Simulation summary

HSE06 hybrid DFT run on monoclinic HfO2 in P21/c, Co on Hf's site, net spin 4 μB at charge -1 and 3 μB at charge -2 finished: trap level Et − Ev (1−/2−) = 2.18 eV, trap depth Ec − Et (1−/2−) = 3.54 eV
r2SCAN meta-GGA run on baddeleyite (ZrO2), point defect Cr_Zr, total spin moment of 1 μB in the +1 charge state and 2 μB in the 0 charge state (remark: this method missed its lab check) finished: trap level Et − Ev (1+/0) = 0.65 eV, trap depth Ec − Et (1+/0) = 3.51 eV
G₀W₀@r2SCAN + r2SCAN relaxation energies run on diamond (C), point defect Br_C (remark: an unsure finite-size correction; the host's gap may be too narrow; not converged with the cell's size; not checked against measurements) finished: trap level Et − Ev (3+/2+) = 0.66 eV, trap level Et − Ev (2+/1+) = 1.81 eV
DD-r2SCAN run on HfSiO4 in #141, point defect Sb_Hf, ground-state structure at each charge state q (remark: not checked against measurements) finished: trap level Et − Ev (1+/1−) = 4.21 eV, shift per unit pressure of the (+1/-1) defect level measured from the valence band edge, ET − EV = 51 meV/GPa, pressure coefficient of the (+1/-1) transition level relative to the conduction band, as depth below the CBM = -26 meV/GPa
G₀W₀@r2SCAN + r2SCAN+rVV10 relaxation energies run on rhombohedral InSe, point defect Ge_Se, at the 3a Wyckoff position with 3 In nearest neighbours, average distance 2.65 Å (remark: a charge may not be stable; not converged with the cell's size; not checked against measurements) finished: trap level Et − Ev (1−/2−) = 1.29 eV
dielectric-dependent range-separated hybrid r2SCAN run on N on S's site in free-standing monolayer 1T-ZrS2 (remark: the defect holds the carrier little better than the perfect sheet does; a charge is only barely stable; such values missed their lab check) finished: trap level Et − Ev (2+/1+) = 0.36 eV, trap depth Ec − Et (2+/1+) = 2.50 eV, position of the +2/+1 defect transition level relative to E_vac = -7.15 eV
DD-r2SCAN run on beta-Si3N4, point defect Mn_Si, ground-state structure at each charge state q (remark: not checked against measurements) finished: trap level Et − Ev (0/1−) = 1.87 eV, shift per unit pressure of the (0/-1) defect level measured from the valence band edge, ET − EV = 22 meV/GPa, pressure coefficient of the (0/-1) transition level relative to the conduction band, as depth below the CBM = -8 meV/GPa
HSE06 hybrid DFT run on one S adatom on unsupported puckered single-layer SnS (remark: the defect holds the carrier little better than the perfect sheet does; one charge is never the lowest in HSE06 (negative U); such values missed their lab check) finished: trap level Et − Ev (1+/0) = 0.11 eV, trap depth Ec − Et (1+/0) = 2.12 eV, position of the +1/0 defect transition level relative to E_vac = -5.10 eV
DD-PBE0 on r2SCAN geometries run on Co interstitial in a-SiO2, energetically preferred site of each cell, arithmetic mean over cells (remark: not checked against measurements; a learned potential made the glass) finished: trap level Et − Ev (2+/1+) = 5.21 eV
dielectric-dependent range-separated hybrid r2SCAN run on K adatom on free-standing monolayer 2H-MoTe2 (remark: depends on the cell's size; such values missed their lab check) finished: trap level Et − Ev (1+/0) = 1.27 eV, trap depth Ec − Et (1+/0) = 0.63 eV, position of the +1/0 defect transition level relative to E_vac = -4.13 eV
HSE06 hybrid DFT run on alpha-quartz SiO2, V_O-S_O complex, total magnetic moment 1 μB for q = +1 and 0 μB for q = 0, metastable configuration at q = 0 (remark: one charge is never the lowest (negative U)) finished: trap level Et − Ev (1+/0) = 4.86 eV, trap depth Ec − Et (1+/0) = 2.97 eV
HSE06 on r2SCAN geometries run on atomic Cu incorporated interstitially in silicon-rich a-SiN:H ([H] = 13 at.%), energetically preferred site of each cell, arithmetic mean over cells (remark: not checked against measurements; the glass is a bond-switching model; the guest binds to a flaw of the glass in some cells) finished: trap level Et − Ev (1+/1−) = 1.94 eV